{"formula": "Au5La2Zn3", "sg": "Ibam, orthorhombic", "xc": "r2SCAN meta-GGA", "electrons per atom (filled shells, Zn 3d)": 10, "band centre from the Fermi level (filled shells, Zn 3d) [eV]": -7.56}
{"formula": "NaClO2·3H2O", "sg": "P-1, triclinic", "xc": "r²SCAN+rVV10", "electrons per atom (filled shells, H 1s)": 0.4, "band centre from the valence band top (filled shells, H 1s) [eV]": -7.71, "electrons per atom (filled shells, Cl 3p)": 3.6, "band centre from the valence band top (filled shells, Cl 3p) [eV]": -5.63, "electrons per atom (filled shells, O 2p)": 4.9, "band centre from the valence band top (filled shells, O 2p) [eV]": -4.18}
{"formula": "Gd2TeI2", "sg": "R-3m", "xc": "r²SCAN+rVV10", "electrons per atom (filled shells, Gd 5d)": 2.2, "electrons per atom (filled shells, Gd 4f)": 7.1, "band centre from the Fermi level (filled shells, Gd 4f) [eV]": -6.32, "electrons per atom (filled shells, Te 5s)": 1.6, "band centre from the Fermi level (filled shells, Te 5s) [eV]": -12.85, "electrons per atom (filled shells, Te 5p)": 4.3}
{"formula": "La2MgRh4Ge3", "sg": "P-4m2", "xc": "r2SCAN meta-GGA", "electrons per atom (filled shells, La 5d)": 2.1, "band centre from the Fermi level (filled shells, La 5d) [eV]": -2.66, "electrons per atom (filled shells, La 4f)": 0.2, "band centre from the Fermi level (filled shells, La 4f) [eV]": -1.94, "electrons per atom (filled shells, Rh 4d)": 8.4, "band centre from the Fermi level (filled shells, Rh 4d) [eV]": -2.69}
{"formula": "AgS4Sc6", "sg": "Cmcm, orthorhombic", "xc": "r2SCAN meta-GGA", "electrons per atom (filled shells, Ag 4d)": 9.7, "band centre from the Fermi level (filled shells, Ag 4d) [eV]": -5.26, "electrons per atom (filled shells, Sc 3d)": 1.9, "band centre from the Fermi level (filled shells, Sc 3d) [eV]": -2.70, "electrons per atom (filled shells, S 3p)": 4.7, "band centre from the Fermi level (filled shells, S 3p) [eV]": -5.56}
{"formula": "Rb2H2P2O6·2H2O", "sg": "P21/c, monoclinic", "xc": "r2SCAN meta-GGA", "electrons per atom (filled shells, Rb 4p)": 6.0, "band centre from the valence band top (filled shells, Rb 4p) [eV]": -8.61, "electrons per atom (filled shells, H 1s)": 0.4, "band centre from the valence band top (filled shells, H 1s) [eV]": -6.88, "electrons per atom (filled shells, P 3p)": 1.5, "band centre from the valence band top (filled shells, P 3p) [eV]": -5.15}
{"formula": "CoNiSi", "sg": "Pnma, orthorhombic", "xc": "r2SCAN meta-GGA", "electrons per atom (filled shells, Co 3d)": 8.0, "band centre from the Fermi level (filled shells, Co 3d) [eV]": -2.08, "electrons per atom (filled shells, Ni 3d)": 8.9, "band centre from the Fermi level (filled shells, Ni 3d) [eV]": -2.43, "electrons per atom (filled shells, Si 3p)": 3.0, "band centre from the Fermi level (filled shells, Si 3p) [eV]": -4.96}
{"formula": "AgAuPd2", "sg": "I4/mmm, tetragonal", "xc": "r2SCAN meta-GGA", "electrons per atom (filled shells, Pd 4d)": 9.4, "band centre from the Fermi level (filled shells, Pd 4d) [eV]": -1.98, "electrons per atom (filled shells, Ag 4d)": 9.8, "band centre from the Fermi level (filled shells, Ag 4d) [eV]": -4.24, "electrons per atom (filled shells, Au 5d)": 9.7, "band centre from the Fermi level (filled shells, Au 5d) [eV]": -3.96}
{"formula": "GaRhSr2", "sg": "R3m, rhombohedral", "xc": "r²SCAN+rVV10", "electrons per atom (filled shells, Rh 4d)": 8.7, "band centre from the Fermi level (filled shells, Rh 4d) [eV]": -2.31, "electrons per atom (filled shells, Ga 4s)": 1.5, "band centre from the Fermi level (filled shells, Ga 4s) [eV]": -6.61, "electrons per atom (filled shells, Ga 4p)": 2.4, "band centre from the Fermi level (filled shells, Ga 4p) [eV]": -2.50}
{"formula": "Na2ZnAlF7", "sg": "Imma", "xc": "r2SCAN meta-GGA", "electrons per atom (filled shells, Zn 3d)": 10, "band centre from the valence band top (filled shells, Zn 3d) [eV]": -2.79, "electrons per atom (filled shells, Al 3p)": 0.5, "band centre from the valence band top (filled shells, Al 3p) [eV]": -4.20, "electrons per atom (filled shells, F 2p)": 5.7, "band centre from the valence band top (filled shells, F 2p) [eV]": -2.93}
{"formula": "Bi4NiS7", "sg": "C2/m, monoclinic", "xc": "r2SCAN meta-GGA", "electrons per atom (filled shells, Bi 6s)": 1.9, "band centre from the valence band top (filled shells, Bi 6s) [eV]": -10.20, "electrons per atom (filled shells, Bi 6p)": 2.2, "electrons per atom (filled shells, Ni 3d)": 8.4, "band centre from the valence band top (filled shells, Ni 3d) [eV]": -2.42, "electrons per atom (filled shells, S 3p)": 4.7}
{"formula": "Au11GaY", "sg": "C2/m, monoclinic", "xc": "r2SCAN meta-GGA", "electrons per atom (filled shells, Y 4d)": 1.9, "band centre from the Fermi level (filled shells, Y 4d) [eV]": -3.24, "electrons per atom (filled shells, Au 5d)": 9.7, "band centre from the Fermi level (filled shells, Au 5d) [eV]": -4.57, "electrons per atom (filled shells, Ga 4s)": 1.3, "band centre from the Fermi level (filled shells, Ga 4s) [eV]": -7.44}
{"formula": "CoCr2Mn", "sg": "F-43m, cubic", "xc": "r2SCAN meta-GGA", "electrons per atom (filled shells, Cr 3d)": 5.1, "band centre from the Fermi level (filled shells, Cr 3d) [eV]": -2.17, "electrons per atom (filled shells, Mn 3d)": 5.7, "band centre from the Fermi level (filled shells, Mn 3d) [eV]": -2.62, "electrons per atom (filled shells, Co 3d)": 7.8, "band centre from the Fermi level (filled shells, Co 3d) [eV]": -1.94}
{"formula": "Ba3O9Sc2W", "sg": "P-3m1, trigonal", "xc": "r2SCAN meta-GGA", "electrons per atom (filled shells, Ba 5p)": 5.9, "band centre from the valence band top (filled shells, Ba 5p) [eV]": -10.58, "electrons per atom (filled shells, Sc 3d)": 1.3, "band centre from the valence band top (filled shells, Sc 3d) [eV]": -2.19, "electrons per atom (filled shells, W 5d)": 3.1, "band centre from the valence band top (filled shells, W 5d) [eV]": -4.34}
{"formula": "Cu5PSn", "sg": "P4/mmm, tetragonal", "xc": "r2SCAN meta-GGA", "electrons per atom (filled shells, Cu 3d)": 9.7, "band centre from the Fermi level (filled shells, Cu 3d) [eV]": -3.48, "electrons per atom (filled shells, Sn 5s)": 1.5, "band centre from the Fermi level (filled shells, Sn 5s) [eV]": -8.32, "electrons per atom (filled shells, Sn 5p)": 3.5, "band centre from the Fermi level (filled shells, Sn 5p) [eV]": -3.95}
{"formula": "MnZnAl2", "sg": "I-4m2", "xc": "r2SCAN meta-GGA", "electrons per atom (filled shells, Mn 3d)": 5.9, "band centre from the Fermi level (filled shells, Mn 3d) [eV]": -2.52, "electrons per atom (filled shells, Zn 3d)": 9.9, "band centre from the Fermi level (filled shells, Zn 3d) [eV]": -7.88, "electrons per atom (filled shells, Al 3p)": 2.7, "band centre from the Fermi level (filled shells, Al 3p) [eV]": -4.15}
{"formula": "AuRbSSe2", "sg": "C2/c, monoclinic", "xc": "r²SCAN+rVV10", "electrons per atom (filled shells, Rb 4p)": 6.0, "band centre from the valence band top (filled shells, Rb 4p) [eV]": -10.80, "electrons per atom (filled shells, Au 5d)": 9.6, "band centre from the valence band top (filled shells, Au 5d) [eV]": -3.35, "electrons per atom (filled shells, Se 4p)": 4.4, "band centre from the valence band top (filled shells, Se 4p) [eV]": -2.69}
{"formula": "CaS4Sr2Y", "sg": "P2/m, monoclinic", "xc": "r2SCAN meta-GGA", "electrons per atom (filled shells, Y 4d)": 2.0, "electrons per atom (filled shells, S 3p)": 5.2, "band centre from the Fermi level (filled shells, S 3p) [eV]": -4.69}
{"formula": "OPYZn", "sg": "R-3m, rhombohedral", "xc": "r2SCAN meta-GGA", "electrons per atom (filled shells, Y 4d)": 1.4, "band centre from the valence band top (filled shells, Y 4d) [eV]": -4.58, "electrons per atom (filled shells, Zn 3d)": 10, "band centre from the valence band top (filled shells, Zn 3d) [eV]": -7.48, "electrons per atom (filled shells, P 3p)": 4.6, "band centre from the valence band top (filled shells, P 3p) [eV]": -3.03}
{"formula": "CrO6RhTa", "sg": "P42nm, tetragonal", "xc": "r²SCAN+U", "electrons per atom (filled shells, O 2p)": 4.9, "band centre from the Fermi level (filled shells, O 2p) [eV]": -4.15}
{"formula": "AsLuP4", "sg": "P21/m, monoclinic", "xc": "r2SCAN meta-GGA", "electrons per atom (filled shells, Lu 5d)": 2.0, "band centre from the valence band top (filled shells, Lu 5d) [eV]": -2.82, "electrons per atom (filled shells, Lu 4f)": 14, "band centre from the valence band top (filled shells, Lu 4f) [eV]": -4.65, "electrons per atom (filled shells, As 4s)": 1.6, "band centre from the valence band top (filled shells, As 4s) [eV]": -10.35}
{"formula": "Br6GaNa2Pu", "sg": "R3, rhombohedral", "xc": "r²SCAN+U", "electrons per atom (filled shells, Ga 4s)": 1.9, "band centre from the valence band top (filled shells, Ga 4s) [eV]": -2.99, "electrons per atom (filled shells, Ga 4p)": 0.9, "electrons per atom (filled shells, Pu 6d)": 1.9, "electrons per atom (filled shells, Pu 5f)": 5.2, "band centre from the valence band top (filled shells, Pu 5f) [eV]": -0.75}
{"formula": "Al2Cu2FePdTi2", "sg": "P-4m2, tetragonal", "xc": "r2SCAN meta-GGA", "electrons per atom (filled shells, Cu 3d)": 9.7, "band centre from the Fermi level (filled shells, Cu 3d) [eV]": -3.61, "electrons per atom (filled shells, Al 3p)": 2.7, "band centre from the Fermi level (filled shells, Al 3p) [eV]": -3.23}
{"formula": "HfRuIrAl", "sg": "F-43m", "xc": "r2SCAN meta-GGA", "electrons per atom (filled shells, Al 3p)": 2.2, "band centre from the valence band top (filled shells, Al 3p) [eV]": -4.15}
{"formula": "S3Ti2", "sg": "C2/m, monoclinic", "xc": "r2SCAN meta-GGA", "electrons per atom (filled shells, Ti 3d)": 2.8, "band centre from the Fermi level (filled shells, Ti 3d) [eV]": -3.26, "electrons per atom (filled shells, S 3p)": 4.6, "band centre from the Fermi level (filled shells, S 3p) [eV]": -4.32}
{"formula": "K2Pd2NpS4", "sg": "C2/m", "xc": "r2SCAN meta-GGA", "electrons per atom (filled shells, K 3p)": 6.0, "band centre from the Fermi level (filled shells, K 3p) [eV]": -14.29, "electrons per atom (filled shells, Pd 4d)": 9.1, "band centre from the Fermi level (filled shells, Pd 4d) [eV]": -2.71, "electrons per atom (filled shells, Np 6d)": 2.4, "electrons per atom (filled shells, Np 5f)": 4.0}
{"formula": "Al2GaY5", "sg": "I4/mcm, tetragonal", "xc": "r2SCAN meta-GGA", "electrons per atom (filled shells, Y 4d)": 1.9, "band centre from the Fermi level (filled shells, Y 4d) [eV]": -1.40, "electrons per atom (filled shells, Ga 4s)": 1.2, "band centre from the Fermi level (filled shells, Ga 4s) [eV]": -5.98, "electrons per atom (filled shells, Ga 4p)": 2.7, "band centre from the Fermi level (filled shells, Ga 4p) [eV]": -1.39}
{"formula": "AgCuPSe4", "sg": "I-4, tetragonal", "xc": "r²SCAN+rVV10", "electrons per atom (filled shells, Ag 4d)": 9.8, "band centre from the Fermi level (filled shells, Ag 4d) [eV]": -3.70, "electrons per atom (filled shells, Cu 3d)": 9.6, "band centre from the Fermi level (filled shells, Cu 3d) [eV]": -2.27, "electrons per atom (filled shells, P 3p)": 3.0, "electrons per atom (filled shells, Se 4p)": 4.5}
{"formula": "Br16Ge3Sn5", "sg": "Cm, monoclinic", "xc": "r²SCAN+rVV10", "electrons per atom (filled shells, Sn 5s)": 2.0, "band centre from the valence band top (filled shells, Sn 5s) [eV]": -4.96, "electrons per atom (filled shells, Sn 5p)": 1.5, "electrons per atom (filled shells, Ge 4s)": 2.0, "band centre from the valence band top (filled shells, Ge 4s) [eV]": -6.28, "electrons per atom (filled shells, Ge 4p)": 1.6}
{"formula": "CuIn7La2", "sg": "P4mm, tetragonal", "xc": "r2SCAN meta-GGA", "electrons per atom (filled shells, La 5d)": 2.1, "band centre from the Fermi level (filled shells, La 5d) [eV]": -2.21, "electrons per atom (filled shells, La 4f)": 0.2, "band centre from the Fermi level (filled shells, La 4f) [eV]": -1.22, "electrons per atom (filled shells, Cu 3d)": 9.7, "band centre from the Fermi level (filled shells, Cu 3d) [eV]": -3.43}
{"formula": "HfFe6Ge6", "sg": "P6/mmm", "xc": "r2SCAN meta-GGA", "electrons per atom (filled shells, Hf 5d)": 3.4, "band centre from the Fermi level (filled shells, Hf 5d) [eV]": -2.88, "electrons per atom (filled shells, Fe 3d)": 6.8, "band centre from the Fermi level (filled shells, Fe 3d) [eV]": -2.93, "electrons per atom (filled shells, Ge 4s)": 1.4, "band centre from the Fermi level (filled shells, Ge 4s) [eV]": -9.38}
{"formula": "GeIr2Si", "sg": "Pmn21, orthorhombic", "xc": "r2SCAN meta-GGA", "electrons per atom (filled shells, Si 3p)": 2.6, "band centre from the Fermi level (filled shells, Si 3p) [eV]": -4.45}